Computed values

We ran r²SCAN+rVV10 on Th$_2$PoTe in Fm-3m, cubic and found that its formation enthalpy is -1.10 eV atom⁻¹. We ran DFT-PBEsol on Cu$_2$YSi$_2$ in I4/mmm, tetragonal and found that its ρ(300 K) is 9.2 μΩ cm.